{"compound": "orthorhombic ZnAlPS", "space_group": "Pmm2", "method": "HSE06", "calculated least direct gap [eV]": 2.32}
{"compound": "monoclinic YInS3", "space_group": "P2_1/m", "method": "HSE06", "calculated least direct gap [eV]": 3.08, "calculated band gap with spin-orbit coupling [eV]": 3.07, "density [g/cm³]": 3.52, "energy above competing phases [meV/atom]": 37}
{"compound": "orthorhombic InAsO3", "space_group": "Pnma", "method": "HSEsol", "calculated least direct gap [eV]": 3.52, "density [g/cm³]": 6.52, "energy above competing phases [meV/atom]": 48}
{"compound": "tetragonal DyPaO4", "space_group": "P4/mmm", "method": "HSE06", "remark": "4f levels left out", "calculated least direct gap [eV]": 4.36, "calculated band gap with spin-orbit coupling [eV]": 3.97}
{"compound": "monoclinic Rb2PaF7", "space_group": "C2/c", "method": "r2SCAN", "calculated least direct gap [eV]": 4.68}
{"compound": "monoclinic TaSb3O8", "space_group": "Pc", "method": "HSE06", "calculated least direct gap [eV]": 3.84, "calculated band gap with spin-orbit coupling [eV]": 3.48}
{"compound": "cubic Cs2GeF6", "space_group": "Fm-3m", "method": "HSE06", "calculated least direct gap [eV]": 8.63, "density [g/cm³]": 3.96, "energy above competing phases [meV/atom]": -68, "experiment": "density 4.1 g/cm³ (298 K)"}
{"compound": "calcite CaCO3", "space_group": "R-3c", "method": "HSE06", "calculated least direct gap [eV]": 7.33}
{"compound": "tetragonal AgInSiTe4", "space_group": "I-4", "method": "HSE06", "calculated least direct gap [eV]": 2.13}
{"compound": "tetragonal LiSr4CuO4(CO3)2", "space_group": "I-42m", "method": "HSE06", "calculated least direct gap [eV]": 3.56, "calculated band gap with spin-orbit coupling [eV]": 2.80}
{"compound": "hexagonal SrGa12O19", "space_group": "P6_3mc", "method": "HSE06", "calculated least direct gap [eV]": 3.98, "calculated band gap with spin-orbit coupling [eV]": 3.98}
{"compound": "orthorhombic CaLa2O4", "space_group": "Cmce", "method": "HSE06", "calculated least direct gap [eV]": 4.99, "density [g/cm³]": 5.46, "energy above competing phases [meV/atom]": 171}
{"compound": "orthorhombic Ba2Ta2O7", "space_group": "Cmcm", "method": "HSE06", "calculated least direct gap [eV]": 4.50, "density [g/cm³]": 7.61, "energy above competing phases [meV/atom]": 5}
{"compound": "rhombohedral SrTi(BO3)2", "space_group": "R-3", "method": "HSE06", "calculated least direct gap [eV]": 4.96}
{"compound": "tetragonal NaCd2BO4", "space_group": "I-42m", "method": "HSE06", "calculated least direct gap [eV]": 3.15, "density [g/cm³]": 5.46, "energy above competing phases [meV/atom]": 66}
{"compound": "orthorhombic BiAsSe3", "space_group": "Pnma", "method": "HSE06+D3", "calculated least direct gap [eV]": 1.20, "density [g/cm³]": 7.00, "energy above competing phases [meV/atom]": 26}